When HfAg₂Rb₂S₄ (C222) is calculated with r2SCAN+rVV10, the density is 4.77 g/cm³, the energy above competing phases is 14 meV/atom and the cohesive energy is 4.19 eV/atom.

We ran r2SCAN+rVV10 on TiGeO₄ (P4̄2₁m) and found that its density is 5.21 g/cm³, its energy above competing phases is 46 meV/atom and its cohesive energy is 5.99 eV/atom.